| crystal | space group | method | result |
|---|---|---|---|
| Ba2 Pd2 Sn1 | C2/c | DFT (r2SCAN) | electrons per atom (filled shells, Ba 5p) 6.0; band centre from the Fermi level (filled shells, Ba 5p) -13.94 eV; electrons per atom (filled shells, Pd 4d) 9.5; band centre from the Fermi level (filled shells, Pd 4d) -2.80 eV; electrons per atom (filled shells, Sn 5s) 1.6; band centre from the Fermi level (filled shells, Sn 5s) -7.28 eV |
| L12 MgAg3 | - | DFT (r2SCAN) | electrons per atom (filled shells, Ag 4d) 9.9; band centre from the Fermi level (filled shells, Ag 4d) -5.11 eV |
| B12 Cl12 Cs2 | R-3 | DFT (r2SCAN) | electrons per atom (filled shells, Cs 5p) 6.0; band centre from the valence band top (filled shells, Cs 5p) -6.87 eV; electrons per atom (filled shells, B 2p) 2.3; electrons per atom (filled shells, Cl 3p) 5.3; band centre from the valence band top (filled shells, Cl 3p) -2.47 eV |
| Ga2 Mn6 Sn4 Zr1 | P6/mmm | DFT (r2SCAN) | electrons per atom (filled shells, Zr 4d) 3.3; band centre from the Fermi level (filled shells, Zr 4d) -1.79 eV; electrons per atom (filled shells, Mn 3d) 5.7; band centre from the Fermi level (filled shells, Mn 3d) -2.88 eV; electrons per atom (filled shells, Ga 4s) 1.4; band centre from the Fermi level (filled shells, Ga 4s) -6.18 eV |
| Cu4 Ga2 Sc3 | C2/m | DFT (r2SCAN) | electrons per atom (filled shells, Sc 3d) 1.9; band centre from the Fermi level (filled shells, Sc 3d) -1.99 eV; electrons per atom (filled shells, Cu 3d) 9.7; band centre from the Fermi level (filled shells, Cu 3d) -3.29 eV; electrons per atom (filled shells, Ga 4s) 1.3; band centre from the Fermi level (filled shells, Ga 4s) -6.64 eV |
| Cr1 Mo1 Te4 | P1 | r²SCAN+rVV10 | electrons per atom (filled shells, Te 5p) 4.2; band centre from the Fermi level (filled shells, Te 5p) -2.94 eV |
| As2 Ba1 Ti2 | I4/mmm | DFT (r2SCAN) | electrons per atom (filled shells, As 4p) 4.3; band centre from the Fermi level (filled shells, As 4p) -3.14 eV |
| Al2 Ti5 | C2/m | DFT (r2SCAN) | electrons per atom (filled shells, Ti 3d) 2.9; band centre from the Fermi level (filled shells, Ti 3d) -1.23 eV; electrons per atom (filled shells, Al 3p) 2.6; band centre from the Fermi level (filled shells, Al 3p) -2.52 eV |
| Ca2 O6 Os1 Zn1 | P2_1/c | DFT (r2SCAN) | electrons per atom (filled shells, Zn 3d) 9.9; band centre from the Fermi level (filled shells, Zn 3d) -5.50 eV; electrons per atom (filled shells, Os 5d) 5.1; band centre from the Fermi level (filled shells, Os 5d) -5.32 eV; electrons per atom (filled shells, O 2p) 5.1; band centre from the Fermi level (filled shells, O 2p) -3.65 eV |
| Ba3 Bi1 Ir2 O9 | C2/c | DFT (r2SCAN) | electrons per atom (filled shells, Ba 5p) 5.9; band centre from the valence band top (filled shells, Ba 5p) -12.10 eV; electrons per atom (filled shells, Bi 6s) 1.7; band centre from the valence band top (filled shells, Bi 6s) -8.48 eV; electrons per atom (filled shells, Bi 6p) 1.2; band centre from the valence band top (filled shells, Bi 6p) -5.32 eV |
| Ga1 Lu1 O6 Te1 | P312 | DFT (r2SCAN) | electrons per atom (filled shells, O 2p) 5.0; band centre from the valence band top (filled shells, O 2p) -2.14 eV |
| In1 Zn1 Zr2 | P4/mmm | DFT (r2SCAN) | electrons per atom (filled shells, In 5p) 2.3; band centre from the Fermi level (filled shells, In 5p) -2.78 eV |